Simulation summary

compound	symmetry	method	result
Mg2V2O7	P-1	r2SCAN	single-axis rms displacement u_rms (Mg, 0 K) 0.053 Å; single-axis rms displacement u_rms (V, 0 K) 0.039 Å; single-axis rms displacement u_rms (O, 0 K) 0.061 Å
Nb2FeNiSn2	I-42d, no. 122	r2SCAN	root mean square atomic displacement (Sn, ∥ c, 298 K) 0.063 Å; u_rms of Sn perpendicular to c at 298 K 0.063 Å